DFT results

* CaLa₂Mg (space group Fm-3m): HSE DOS near E_F (about ±0.2 eV) 0.739 states/eV per atom, ⟨v_F⟩ 4.459 10⁵ m/s, arithmetic mean of the Voigt and Reuss shear moduli 17.67 GPa, E_VRH 43.88 GPa, elastic tensor component C11 37.82 GPa, elastic tensor component C12 23.60 GPa
* LiO₂Sc (space group R-3m): r²SCAN E_f -3.1 eV/atom
* In2PN (space group P3m1): GGA-PBEsol (remark: without LO-TO splitting) maximum zone-center phonon frequency (no LO-TO splitting) 524 cm-1
* Sc2Ti2O7 (space group C2/m): r²SCAN V/N 13 Å3/atom
* AgAu₆Pd (space group Cmmm), in the unit cell of Au₆LiAg: r²SCAN computed energy gap 0.0 eV
* high-temperature hexagonal Al₂BaO₄, +1.5% uniaxial strain parallel to [0001]: HSE mean transverse strain ε_trans -0.318 %
* MgOSc₂Y (space group P4/mmm): MS-PBEl DOS near E_F (about ±0.2 eV) 0.602 states/eV per atom
* Y3Ru2In (space group P4/mmm): r²SCAN DOS near E_F (about ±0.4 eV) 0.492 states/eV per atom